With r2SCAN + T-matrix and Boltzmann transport, we obtain for a F-on-C substitution (FC) in 4H-carborundum (4H polytype, hexagonal (h) C site, neutral, 1 unpaired electron, F relaxed off the site, 1e20 defects/cm³) (remark: this method missed its lab check; leaves out scattering by the defect's spin or reorientation; rough, as a distortion around the defect is nearly unstable) a mean phonon-defect scattering rate from the mass change alone (2 THz) of 0.0044 ns⁻¹, a mean phonon-defect scattering rate from the mass change alone (3 THz) of 0.023 ns⁻¹, a mean phonon-defect scattering rate from the mass change alone (4 THz) of 0.075 ns⁻¹, a mean phonon-defect scattering rate from the mass change alone (6 THz) of 0.44 ns⁻¹, a mean phonon-defect scattering rate from the mass change alone (8 THz) of 2.4 ns⁻¹ and a mean phonon-defect scattering rate from the mass change alone (12 THz) of 2.5 ns⁻¹. With HSE06 on r2SCAN+rVV10 geometries, we obtain for Sb-doped polar orthorhombic ZrO2 (Pca2₁) with Sb on 6.25% of cation sites and charge-compensating vacancies on 1.56% of O sites (stress-free, one quasi-random Zr30Sb2O63 cell, uniform polarization reversal with oxygen crossing the cation planes, through Pbcm) a theoretical band gap (at the transition state) of 3.30 eV. With r2SCAN+rVV10, we obtain for the reaction O-H* + MoOCl4 → O-MoOCl3* + HCl on amorphous Al2O3 surface with an OH density of 7.2 nm⁻² (1.11 nm² cell) (remark: not checked against measurements; one patch of a glass that a learned potential made; the slab has a lower form) a reaction energy (from the separated reactants to the separated products, with the surface annealed) of -1.30 eV. Calculations on gaseous In(CF3)Cl2 with PBE0-D3(BJ) yield a In-C distance (centre to ligand) of 2.210 Å, a In-Cl distance (centre to ligand) of 2.304 Å, an intrinsic atomic orbital charge on the central In of 0.96 e and a Bader charge on the central In of 1.51 e. Calculations on the dissociation of adsorbed H2O into adsorbed OH and H on the Al/Ni-terminated NiAl(110) surface with harmonic transition-state theory on RPBE//rev-vdW-DF2 yield a log10 of the forward rate constant in s⁻¹ (200 °C) of 6.8, a log10 of the forward rate constant in s⁻¹ (300 °C) of 7.7, a log10 of the forward rate constant in s⁻¹ (400 °C) of 8.4, a log10 of the backward rate constant in s⁻¹ (300 °C, per site at unit coverages) of 5.2 and a log10 of the reaction probability per collision from the gas (300 °C) of -6.1. With harmonic transition-state theory on rev-vdW-DF2, we obtain for formation of cyclo[C(CH2CH3)CH2CH2CH2CHCH]* and H* from cyclo[C(CH2CH3)CH2CH2CH2CH2CH]* on the Ru(0001) facet (remark: this method missed its lab check on barriers) a log10 of the forward rate constant in s⁻¹ (200 °C) of 12.8, a log10 of the forward rate constant in s⁻¹ (300 °C) of 12.8, a log10 of the forward rate constant in s⁻¹ (400 °C) of 12.9, a log10 of the backward rate constant in s⁻¹ (300 °C, per site at unit coverages) of 6.7 and a log10 of the reaction probability per collision from the gas (300 °C) of 0.0. Calculations on a top Ga atom (originally bonded to 3 F and 2 O) carrying 1 Cl (the surface has 1 F fewer) on β-Ga2O3(010) slab with a fluorinated surface holding 11.6 F per nm² (1.37 nm² cell) with r2SCAN+rVV10 (remark: the surface is metastable, as it has a lower form) yield a Bader charge of the Ga atom of 2.01 e, an outward displacement of the Ga atom of 0.03 Å, a length of the Ga atom's shortest bond to the surface of 1.85 Å and a number of the Ga atom's remaining bonds to the surface of 4. Calculations on Nb on Sn's site in alpha-SnO (P4/nmm) with HSE (remark: an unsure finite-size correction; less sure for a partly filled d or f shell; a charge may not be stable; this method missed its lab check) yield a transition level above valence band (+2/+1) of 0.20 eV and a transition level below conduction band (+2/+1) of 0.15 eV. Calculations on a 2-atom Au cluster on α-cristobalite SiO2(101) with 4.9 single silanols per nm² (lowest heaped or upright form) with r2SCAN+rVV10 yield a shortest Au-Au distance within the cluster of 2.47 Å, a shortest distance to a surface O atom of 2.16 Å, a net Bader charge on the cluster of -0.02 e, a net Hirshfeld spin moment on the cluster of 0.0 μB and an adhesion energy against the free cluster frozen in this shape (positive if bound) of 1.37 eV. Calculations on a Cl atom (bonded to Si and Co of the surface) of reacted BCl3 (split into BCl2 (on Co and Si) and Cl (on Co and Si)) on bare CoSi2(111), ending in a Si-Co-Si trilayer (coverage 0.91 per nm²) with r2SCAN on r2SCAN+rVV10 geometries (remark: other products may be lower) yield a Bader charge of Cl (ground state) of -0.66 e, a Bader charge of Cl (with the core hole, counting its charge) of -0.09 e and an adsorbate's gain of Bader electrons with the core hole (which overstates the charge transfer) of 0.49. Calculations on Mo(C6H6)2 on a Si(100)-(2×1) slab whose dimers each hold one OH and one H, with all OH on the same side of the row (coverage 0.85 per nm², intact) with HSE06-D3//r2SCAN+rVV10 (remark: not checked against measurements; the gap nearly closes, so it's sensitive to the cell and method) yield an adsorption energy (negative if bound) of -0.76 eV. With rev-vdW-DF2 on r2SCAN+rVV10 geometries, we obtain for the reaction Si-O + H2O → Si-OH + H-O of one molecule with one Si-O bond in amorphous HfSiO4 (at one 1.62 Å bond picked as typical, with the attacked Si bonded to 4 O, and the leaving O to 2 Si at an angle of 140° to the bond) (remark: not checked against measurements; a learned potential made the glass; other bonds change too; the search is unsure in glasses with a metal) an energy of the molecule beside the bond before it reacts (relative to the free gas and the empty glass) of -1.13 eV. Calculations on the Σ11 (441)/(-2-25)[1-10] asymmetric tilt grain boundary in bcc W with r²SCAN (remark: this method missed its lab check) yield a grain boundary energy of 2.847 J/m² and an excess volume per area of 0.31 Å. Calculations on a Zn atom (bonded to 4 O; 3.05 Å from the defect) at interstitial H (charge -1; as a hydroxyl; nearest metals In at 2.6 Å, In at 2.7 Å, In at 3.0 Å, Zn at 3.0 Å and In at 3.2 Å) in a-In–Ga–Zn–O with cation ratio In:Ga:Zn = 4:2:3 with HSE06 on r2SCAN geometries (remark: such values missed their lab check; a learned potential made the glass; metals trap two of the electrons, and in HSE06 such forms are almost never as stable as charge +1) yield a quadrupole coupling C_Q of ⁶⁷Zn of -30.4 MHz. Calculations on the Σ51(551)[1-10] symmetric tilt GB in fcc Rh with RPBE (remark: not checked against measurements) yield a work of separation of 3.07 J/m². With HSE06 on r2SCAN geometries, we obtain for an O atom (neighbours Ga at 1.87 Å (which has 3 O), Ga at 1.97 Å (5 O), Zn at 2.06 Å (4 O), Zn at 2.35 Å (4 O); 2.5 Å from the defect) at an O vacancy (charge +1; the missing O was bonded to 2 Ga and 1 Zn; nearest metals Ga at 1.6 Å, Zn at 2.2 Å, Ga at 2.7 Å, Zn at 2.9 Å and Ga at 3.4 Å) in amorphous In-Ga-Zn oxide (In:Ga:Zn = 2:1:2) (remark: not checked against measurements; a learned potential made the glass; this form is never the stable one in HSE06) an isotropic ¹⁷O hyperfine coupling of -47.3 MHz, a principal ¹⁷O hyperfine value (smallest in size) of -38.1 MHz, a principal ¹⁷O hyperfine value (middle in size) of -38.4 MHz and a principal ¹⁷O hyperfine value (largest in size) of -65.4 MHz. Calculations on dicarbonyl(methylcyclopentadienyl)(nitrosyl)molybdenum adsorbed on pristine Co(0001) (0.84 nm² cell, gas at 10 Pa) with transition-state theory on r2SCAN+rVV10 yield a log10 of the equilibrium fractional coverage by the intact molecule, ignoring reactions (250 °C) of 0.0. Calculations on a missing Ir atom in the fcc Ir(311) surface (ideal cut) with PBEsol + transition-state theory with r2SCAN vibrations (remark: the same calculation in r2SCAN missed its lab check on pure metals' adatoms) yield a log10 of the defect's own diffusion coefficient in cm²/s at 300 °C (along [0-11]) of -19.0, a log10 of the surface mass-transport diffusivity δD in cm³/s at 100 °C (along [0-11]) of -45.0, a log10 of the surface mass-transport diffusivity δD in cm³/s at 300 °C (along [0-11]) of -32.6 and a log10 of the surface mass-transport diffusivity δD in cm³/s at 400 °C (along [0-11]) of -29.1. With rev-vdW-DF2, we obtain for CH3 adlayer on the Al/Sc-terminated Al3Sc(111) surface (1.16 nm² cell) a work function (0.9 per nm²) of 4.29 eV, a mean Bader charge per adsorbate (0.9 per nm²) of -0.76 e, a work function (3.4 per nm²) of 3.88 eV, a mean Bader charge per adsorbate (3.4 per nm²) of -0.77 e, a work function (5.2 per nm²) of 3.71 eV and a mean Bader charge per adsorbate (5.2 per nm²) of -0.76 e. Calculations on the gas-phase abstraction Ni(acac)2 + CH3 → Ni(CH3C(O)CHC(CH2)O)(acac) + CH4 (acac: acetylacetonate) with ωB97X-D3(BJ) (remark: a ground state's spin is unsure) yield an activation entropy at 298 K and 1 bar (from separated reactants, quartet path) of -139.4 J/(mol K) and a zero-point contribution to the activation enthalpy (from separated reactants, quartet path) of -2.2 kJ/mol. With r2SCAN+rVV10, we obtain for a C atom (bonded to H, 2 C and Ir; C-C 1.44 to 1.52 Å, C-Ir 2.13 Å; one of 2 alike) of gaseous (1,3-cyclohexadiene)(methylcyclopentadienyl)iridium (Ir(MeCp)(chd)) (isolated molecule) a bond length C-H of 1.09 Å. With rev-vdW-DF2//r2SCAN+rVV10, we obtain for the etch step *MoO2 + *F → MoO2F(g) (the Mo is an adatom, and takes F from the terrace) on Mo(110) bearing 0.9 terrace F per nm² (1.12 nm² cell) (remark: not checked against measurements; the open-shell product is less sure) a reaction energy (to the separated products) of 5.17 eV, a desorption energy of the gaseous product of 4.82 eV and a desorption energy of the gaseous product (from its lowest adsorbed form found) of 5.31 eV. With r²SCAN, we obtain for a Zn atom (bonded to 4 O; 3.68 Å from the defect) at interstitial H (charge -1; as H on metal; nearest metals In at 1.8 Å, In at 2.8 Å, Ga at 3.0 Å, Zn at 3.2 Å and In at 3.3 Å) in amorphous InGaZnO4 of low density (5.24 g/cm³) (remark: not checked against measurements; a learned potential made the glass; usually not the lowest form at this charge; includes a lasting rearrangement of the glass; without the cell's charged background, about 0.2 eV higher per unit of positive charge; with the core hole its sign may differ) an initial-state Zn 1s binding-energy shift (relative to its element's mean in the defect-free film) of -0.08 eV and an initial-state Zn 1s binding-energy shift (relative to the same atom without the defect) of -0.13 eV. With r²SCAN, we obtain for an O atom (bonded to 3 In and 1 Ga; 2.71 Å from the defect) at interstitial H (charge -1; as a hydroxyl; nearest metals In at 2.4 Å, In at 2.5 Å, Ga at 2.8 Å, In at 2.9 Å and In at 3.0 Å) in amorphous In-Ga mixed oxide with a molar In-to-Ga ratio of 1:1 (remark: not checked against measurements; a learned potential made the glass; it may ionize in a larger cell; metals trap two of the electrons, and in HSE06 such forms are almost never as stable as charge +1; includes a lasting rearrangement of the glass; without the cell's charged background, about 0.2 eV higher per unit of positive charge; with the core hole its sign may differ) an initial-state O 1s binding-energy shift (relative to its element's mean in the defect-free film) of 0.27 eV and an initial-state O 1s binding-energy shift (relative to the same atom without the defect) of 0.23 eV.